{"compound": "HfMn₃Zn₈", "space_group": "P3m1", "method": "r2SCAN", "magnetic moment [μB per atom]": 0.78}
{"compound": "Ge₃Si₃N₈", "space_group": "R3", "system": "+1.5% [0001] uniaxial strain", "method": "evGW@r2SCAN", "calculated E_gap [eV]": 5.37}
{"compound": "Cu2Au3Sn", "space_group": "Cmmm", "method": "PBEsol", "min. optical phonon freq. at Γ (imag. as negative) [cm⁻¹]": 46.38}
{"compound": "Pt3AgSi6", "space_group": "R-3m", "method": "HSE06", "mean density of states in a window of roughly ±0.2 eV centred on E_F [states/eV per atom]": 0.163}